Compound, System, Method, Remark, "log10 of the net turnover frequency in s⁻¹ at 250 °C, neglecting competing reactions", "log10 of the net turnover frequency in s⁻¹ at 400 °C, neglecting competing reactions", "log10 of the net turnover frequency in s⁻¹ at 550 °C, neglecting competing reactions"
amorphous SiO2 with 4.1 OH per 100 Å² of surface, "reaction O-H* + MoO2Cl2 → O-MoO2Cl* + HCl at a full inhibitor layer of HCOOH (bound by HCOOH + OH* → CHO2* + H2O; 4.1 per nm²), less one molecule per cell,, 1.45 nm² slab cell, gas phase at 10 Pa", transition-state theory on rev-vdW-DF2//r2SCAN+rVV10, not checked against measurements; one patch of a glass that a learned potential made; the slab has a lower form; with estimated vibrations, -4.9, -4.0, -3.4